Calculated properties

Formula, Space group, Case, Method, Remark, Magnetization M [μB per atom], experiment
monoclinic chromium difluoride (CrF2), "P2_1/c, monoclinic", +1.2% isotropic strain within the (100) plane, PBEsol+U, -, 1.3, -
monoclinic Li3SbNi2O6, "C2/m, monoclinic", "C2/m configuration, 67% heteroatomic pairs", PBE, -, 0.3, -
triclinic K4Mn3O6, "P-1, triclinic", -, r²SCAN, -, 0.0, -
orthorhombic RhCo11, "Pmm2, orthorhombic", +4.5% isotropic strain within the (100) plane, PBEsol, -, 1.5, -
tetragonal CrTaN2, "P4/mmm, tetragonal", magnetic moments reversed on every other (001) plane, PBE, -, 0.0, -
tetragonal RhCoPt2, "P4/mmm, tetragonal", -, PBE, -, 0.7, -
hexagonal Co7AuIn4, "P-6m2, hexagonal", pressure: 8 GPa, PBEsol, -, 0.7, -
tetragonal ZrCrN2, "P4/mmm, tetragonal", +0.75% isotropic strain within the (001) plane, PBE, -, 0.7, -
FeAu2SiS4, -, sheet, PBE, -, 0.5, -
tetragonal Eu2SrWO6, "I4/m, tetragonal", -, PBE+U, -, 1.4, -
orthorhombic CoFe, "Cmmm, orthorhombic", -, r2SCAN+rVV10, -, 2.3, "CoFe (CsCl type (B2), Pm-3m): saturation moment per atom = 2.35 μB (atomically ordered)"
cubic Ca2TiMnO6, "Fm-3m, cubic", -, PBEsol+U, not the ground state, 0.3, -